[RPBE//rev-vdW-DF2] reaction Ru(acac)2* + O* → Ru(acac)* + CH3C(O)2CHC(CH3)O* on Ru(0001), acac: acetylacetonate (remark: only an estimate, as no saddle converged): ΔE‡ from the separately adsorbed reactants = 1.91 eV